Computed values

## RbCeS2 (R-3m, No. 166)
r²SCAN+rVV10 results
NN Ce–S separation: 2.88 Å
NN Rb–S separation: 3.35 Å

## CuNiCr4Se8 (F-43m, No. 216)
r2SCAN results
NN Ni–Se separation: 2.35 Å
NN Cu–Se separation: 2.38 Å
NN Cr–Se separation: 2.51 Å

## fairfieldite (Ca2Mn(PO4)2·2H2O)
r²SCAN+U results
NN H–O separation: 0.99 Å
NN P–O separation: 1.52 Å
NN Mn–O separation: 2.14 Å
NN Ca–O separation: 2.33 Å

## theta-copper dialuminide
r2SCAN results
distance between nearest copper atoms: 2.40 Å
NN Cu–Al separation: 2.56 Å

## Eu2FeH6 (Fm-3m, No. 225)
r2SCAN results
NN Fe–H separation: 1.62 Å
NN Eu–H separation: 2.58 Å

## cubic palladium diselenide
r2SCAN results
distance between nearest selenium atoms: 2.39 Å
NN Pd–Se separation: 2.62 Å

## monoclinic ytterbium niobate
r2SCAN results
NN Nb–O separation: 1.86 Å
NN Yb–O separation: 2.28 Å

## Ag6GeO4(SO4) (I41/amd, No. 141)
r2SCAN results
NN S–O separation: 1.49 Å
NN Ge–O separation: 1.76 Å
NN Ag–O separation: 2.17 Å

## CaMoF6 (R-3)
r²SCAN+U results
NN Mo–F separation: 1.96 Å
NN Ca–F separation: 2.25 Å

## CaV5O7 (P21/c)
r²SCAN+U results
NN V–O separation: 1.90 Å
NN Ca–O separation: 2.30 Å

## BaAl4O7 (Pmn21, No. 31)
r2SCAN results
NN Al–O separation: 1.73 Å
NN Ba–O separation: 2.66 Å

## ZnNiGaO4 (C2/c, No. 15)
r²SCAN+U results
NN Ni–O separation: 1.90 Å
NN Ga–O separation: 1.95 Å
NN Zn–O separation: 1.96 Å

## Y2Ge2O7 (yttrium pyrogermanate) (C2/m, No. 12)
r2SCAN results
NN Ge–O separation: 1.74 Å
NN Y–O separation: 2.24 Å

## In3CrF6 (R-3, No. 148)
r²SCAN+U results
NN Cr–F separation: 1.92 Å
NN In–F separation: 2.30 Å

## MgCd2O3 (Cmc21)
r2SCAN results
NN Mg–O separation: 1.96 Å
NN Cd–O separation: 2.19 Å

## Ba4BiPO (I4mm, No. 107)
r²SCAN+rVV10 results
NN Ba–O separation: 2.54 Å
NN Ba–P separation: 3.21 Å
NN Ba–Bi separation: 3.55 Å

## Li2C2 (Immm)
r2SCAN results
distance between nearest carbon atoms: 1.25 Å
NN Li–C separation: 2.20 Å

## Sb3TeS6 (P21/m, No. 11)
r²SCAN+rVV10 results
NN Te–S separation: 2.42 Å
NN Sb–S separation: 2.45 Å

## Li2Fe(SO4)2 (P21/c)
r²SCAN+U results
NN S–O separation: 1.46 Å
NN Li–O separation: 1.91 Å
NN Fe–O separation: 2.11 Å

## Sr3B2N4 (Pm-3m, No. 221)
r2SCAN results
NN B–N separation: 1.34 Å
NN Sr–N separation: 2.48 Å

## SiTe2 (silicon ditelluride) (I-42d, No. 122)
r²SCAN+rVV10 results
NN Si–Te separation: 2.52 Å

## As2Se2S (R-3m, No. 166)
r²SCAN+rVV10 results
NN As–Se separation: 2.60 Å
NN As–S separation: 2.70 Å

## A-type promethium oxide
r2SCAN results
NN Pm–O separation: 2.29 Å

## CuFe2InSe4 (I-42m, No. 121)
r2SCAN results
NN Cu–Se separation: 2.41 Å
NN Fe–Se separation: 2.45 Å
NN In–Se separation: 2.61 Å

## LaAg8Zn4 (I4/mmm, No. 139)
r2SCAN results
distance between nearest zinc atoms: 2.60 Å
NN Ag–Zn separation: 2.70 Å
distance between nearest silver atoms: 2.81 Å
NN La–Ag separation: 3.30 Å

## ScInCrF6 (C2, No. 5)
r²SCAN+U results
NN Sc–F separation: 1.98 Å
NN Cr–F separation: 1.99 Å
NN In–F separation: 2.53 Å

## LuAlO3 (Pnma)
r2SCAN results
NN Al–O separation: 1.90 Å
NN Lu–O separation: 2.19 Å

## ThAsSe (P4/nmm, No. 129)
r2SCAN results
distance between nearest arsenic atoms: 2.93 Å
NN Th–As separation: 3.05 Å
NN Th–Se separation: 3.07 Å

## gamma-calcium sulfate (P6222, No. 180)
r2SCAN results
NN S–O separation: 1.48 Å
NN Ca–O separation: 2.38 Å

## VW2Se2S4 (P3m1, No. 156)
r²SCAN+rVV10 results
NN W–S separation: 2.42 Å
NN V–Se separation: 2.46 Å

## BiInTa2O8 (P-1, No. 2)
r2SCAN results
NN Ta–O separation: 1.89 Å
NN In–O separation: 2.10 Å
NN Bi–O separation: 2.21 Å

## Sr3Ga3Ge2SbO14 (P321)
r2SCAN results
NN Ge–O separation: 1.72 Å
NN Ga–O separation: 1.83 Å
NN Sb–O separation: 1.99 Å
NN Sr–O separation: 2.53 Å